AMSET without the carriers' screening of phonons (r²SCAN's bands fitted to HSE06's, with spin-orbit coupling) run on Cu6HfTaTe7I [Cm] finished: share of polar phonons in the pure crystal's scattering of electrons at 300 K = 78 %, ratio of the best axis's peak power factor with electrons at 300 K by AMSET to the worst axis's at that doping = 2.9, peak power factor with electrons at 300 K by AMSET along the best axis = 27.0 μW/(cm K²), conductivity with 10¹⁹ electrons per cm³ at 300 K by AMSET = 50 S/cm, mobility with 10¹⁹ electrons per cm³ at 300 K by AMSET = 31 cm²/(V s)
r2SCAN run on Ir4VNb2TaGe4 [#6] finished: volume = 15.4 Å³/atom